Calculations on S on N's site next to a vacancy of Al in wurtzite AlN [P63mc] (charge -1, spin 1/2, about C1 symmetry, nucleus: S with 3 Al at 2.21 to 2.24 Å, part of the defect, 3.0 Å from the atom with the most spin) with DD-PBE0 on HSE06 geometries (remark: the isotropic part lacks core polarization) yield an isotropic component of the sulfur-33 hyperfine interaction of 24.3 MHz and a dipolar part T of the ³³S hyperfine tensor (A∥ = A_iso + 2T) of 4.45 MHz.
With harmonic transition-state theory on rev-vdW-DF2, we obtain for CH3OH(ads) → CH3O(ads) + H(ads) on Mo(110) at a Cl precoverage of 5.3 nm⁻² (1.12 nm² surface supercell) (remark: this method missed its lab check on clean surfaces' barriers; the layer rearranges into a higher form than its reference, and a lower one may exist) a log₁₀ of the forward rate constant k_f (s⁻¹) at 200 °C of 9.8, a log₁₀ of the forward rate constant k_f (s⁻¹) at 300 °C of 10.4, a log₁₀ of the forward rate constant k_f (s⁻¹) at 400 °C of 10.8 and a lg(k_rev/s⁻¹) at 300 °C, site-normalised, unit coverages of -0.2.
With RPBE, we obtain for C diffusion along the coincidence interface of Ru(0001) with β-Si3N4(0001) (25:3 heterointerface supercell, azimuthal angle 30°, misfit strain of 2.6% and 2.6% accommodated in Si3N4) (remark: the same calculation in r2SCAN missed its lab check; an idealized interface) an activation enthalpy of diffusion in the [2-1-10] direction, including any defect formation enthalpy of 1.50 eV, an activation enthalpy of diffusion in the [01-10] direction, including any defect formation enthalpy of 1.50 eV, a change in diffusion activation energy from bulk to boundary (direction of lowest activation energy) of 0.11 eV and a ΔQ + E_seg for the direction of lowest activation energy, with ΔQ = Q_gb − Q_bulk of -1.06 eV.
Calculations on MgZnO2(Pmc21):Zr_Zn 6.25%, 1.3×10²¹ cm⁻³ (chemically ordered alloy, periodic neutral impurities, r2SCAN lattice of the undoped host, spin-orbit coupling neglected) with HSE06 on r2SCAN geometries (remark: not checked against measurements; one dopant per cell can't show mixed charge states) yield a free carriers per dopant in the host bands of 0.00.
With HSE06-D3(BJ)//r2SCAN+rVV10, we obtain for the ligand transfer F* + HI → I* + HF, which hands I to the added Al atom (originally bonded to 5 F) on α-AlF3(01-12) with a single AlF3 ad-unit (surface unit cell of 1.92 nm²) (remark: r2SCAN+rVV10 missed its lab check on barriers; the barrier may be largely the molecule's release from another site) an E_a from the adsorbed state of 1.53 eV, an E_TS relative to the separated reactants of 0.71 eV and an E_a,rev (from the adsorbed products) of 0.84 eV.
With HSE06 on r2SCAN geometries, we obtain for an O atom (neighbours Ga at 1.87 Å (which has 5 O), Ga at 1.92 Å (4 O), In at 2.33 Å (6 O), In at 2.45 Å (6 O); 1.84 Å from the defect) at an O vacancy (charge +2; the missing O was bonded to 3 In and 1 Ga; nearest metals In at 2.1 Å, Ga at 2.4 Å, In at 2.5 Å, In at 2.7 Å and Ga at 3.3 Å) in amorphous In-Ga oxide (In:Ga = 3:1) (remark: such values missed their lab check; a learned potential made the glass) a nuclear quadrupole coupling constant C_Q of ¹⁷O of 5.16 MHz and an EFG asymmetry parameter η of 0.26.
With DFT-r2SCAN, we obtain for an O atom (bonded to 4 Zn at 1.95 to 2.04 Å) in amorphous In-Zn-O with In:Zn = 1:2 (quenched structure 5, no defects) (remark: such values missed their lab check; a learned potential made the glass) a nuclear quadrupole coupling constant C_Q of ¹⁷O of 2.82 MHz and an EFG asymmetry parameter η of 0.82.
With DFT-r2SCAN, we obtain for a Ga atom (bonded to 5 O; 3.12 Å from the defect) at interstitial H (charge -1; as a hydroxyl; nearest metals Ga at 2.5 Å, In at 2.7 Å, Ga at 3.1 Å, In at 3.2 Å and Ga at 3.2 Å) in amorphous In-Ga-O with In:Ga = 1:2 (remark: not checked against measurements; a learned potential made the glass; the structure isn't a minimum in HSE06; metals trap two of the electrons, and in HSE06 such forms are almost never as stable as charge +1; includes a lasting rearrangement of the glass; without the cell's charged background, about 0.2 eV higher per unit of positive charge; with the core hole its sign may differ) an initial-state Ga 1s core-level binding energy shift relative to the Ga average in the defect-free film of -0.39 eV and an initial-state Ga 1s core-level shift (CLS) from the same atom's binding energy in the pristine structure of 0.06 eV.
With DFT-r2SCAN, we obtain for amorphous tin zinc oxide (Sn:Zn = 1:2 in atomic ratio) with interstitial hydrogen (average of O sites with first-shell composition Sn2Zn1) (remark: a learned potential made the glass; not checked against measurements) an E − ⟨E⟩ over O sites at q = +1 of -0.05 eV.
Calculations on the Zr_{i} defect in baddeleyite (zirconia) (μ_tot(q = +4) = 0 μB, μ_tot(q = +3) = 1 μB) with DFT-r2SCAN (remark: the host also self-traps holes; such barriers missed their lab check, and real ones can be far lower) yield an E_b,p (classical, CC diagram, q = +3 before capture) of 0.70 eV and an E_b (Marcus), hole capture, q = +3 of 0.64 eV.
Calculations on the reaction Si2H6* → SiH3SiH2* + H* on Ni/Si-terminated NiSi(111) precovered with 2.6 PF3 per nm² (1.16 nm² cell) with harmonic transition-state theory on optB88-vdW//rev-vdW-DF2 (remark: the same calculation in rev-vdW-DF2 missed its lab check on clean surfaces' barriers; the layer rearranges into a higher form than its reference, and a lower one may exist; any barrier to entering the layer is left out) yield a decadic logarithm of the reactive sticking coefficient at 300 °C in the absence of blocking by the layer of -4.0.
With DFT-HSE06, we obtain for a nearest-neighbor Ca_{Ga}–Va_{Ga} pair in gallium nitride (μ_tot(q = +2) = 2 μB, μ_tot(q = +1) = 1 μB) (remark: the same atoms are lower as another defect; such energies were too low in their lab check) a vertical PL energy, conduction band electron captured by the defect at q = +2 of 2.19 eV and a vertical valence-band-to-defect transition energy, initial charge +2 of 1.03 eV.